{"formula": "melt-quenched amorphous InGaZnO4 (quench rate 270 K/ps)", "case": "Zn atom (neighbours O at 1.86, 1.88 and 2.00 Å; nearest metal In at 2.82 Å; 4.59 Å from the defect) at an O vacancy holding one H (charge 0; as H on metal; the missing O was bonded to 1 In and 2 Ga; nearest metals Ga at 1.7 Å, Ga at 1.7 Å, Zn at 2.9 Å, In at 3.4 Å and Zn at 3.5 Å)", "xc": "HSE06 on r2SCAN geometries", "remark": "not checked against measurements; a learned potential made the glass; the isotropic part lacks core polarization; this form is never the stable one in HSE06", "Fermi contact term a_iso for ⁶⁷Zn [MHz]": 95.0, "⁶⁷Zn hyperfine principal value (smallest in magnitude) [MHz]": 83.0, "⁶⁷Zn hyperfine principal value (intermediate in magnitude) [MHz]": 87.0, "largest-magnitude ⁶⁷Zn A-tensor principal component [MHz]": 114}
{"formula": "amorphous phase of In-Ga-Zn-O with 5:1:6 cation stoichiometry", "case": "Zn atom (neighbours O at 1.95, 2.07 and 2.17 Å; H at 1.65 Å; nearest metal Zn at 2.80 Å; 1.65 Å from the defect) at an O vacancy with one H 2.7 Å away (charge 0; as H on metal; the missing O was bonded to 1 In and 3 Zn; the metals nearest to the vacant site are Zn at 1.9 Å, Zn at 2.0 Å, In at 2.2 Å, Zn at 2.2 Å and Zn at 3.1 Å)", "xc": "r²SCAN", "remark": "not checked against measurements; a learned potential made the glass; it may ionize in a larger cell; the isotropic part lacks core polarization; this form is never the stable one in HSE06", "Fermi contact term a_iso for ⁶⁷Zn [MHz]": 104, "⁶⁷Zn hyperfine principal value (smallest in magnitude) [MHz]": 97.0, "⁶⁷Zn hyperfine principal value (intermediate in magnitude) [MHz]": 98.0, "largest-magnitude ⁶⁷Zn A-tensor principal component [MHz]": 118}
{"formula": "amorphous Ga-Zn mixed oxide with a molar Ga-to-Zn ratio of 1:5", "case": "Zn atom (neighbours O at 1.93, 1.93 and 2.00 Å; nearest metal Ga at 2.83 Å; 2.03 Å from the defect) at an O vacancy (charge +1; the missing O was bonded to 1 Ga and 3 Zn; nearest metals Ga at 1.7 Å, Zn at 2.0 Å, Zn at 2.6 Å, Zn at 2.8 Å and Ga at 3.2 Å)", "xc": "LAK on r2SCAN geometries", "remark": "not checked against measurements; a learned potential made the glass; the isotropic part lacks core polarization; this form is never the stable one in HSE06", "Fermi contact term a_iso for ⁶⁷Zn [MHz]": 93.0, "⁶⁷Zn hyperfine principal value (smallest in magnitude) [MHz]": 83.0, "⁶⁷Zn hyperfine principal value (intermediate in magnitude) [MHz]": 87.0, "largest-magnitude ⁶⁷Zn A-tensor principal component [MHz]": 111}